DFT results

When a recoiling Si atom in Si (elemental silicon) in Fd-3m (PKA coordinated by 4 Si, 144-atom supercell, 0 K, recoil direction [0.69 1 -0.38], 54° from the direction to a bonded neighbor, impact parameter 1.2 Å with the Si atom 4.3 Å ahead, single trajectory, PKA energy 11.9 eV) is calculated with r2SCAN molecular dynamics (remark: from the last frame, without relaxing), the final number of silicon vacancies (V_Si) is 1, the number of surviving interstitials, off-site atoms and antisites is 1, the number of atoms relocated to another lattice site of their own species is 1 and the distance between the initial and final positions of the primary knock-on atom (PKA) is 4.8 angstrom.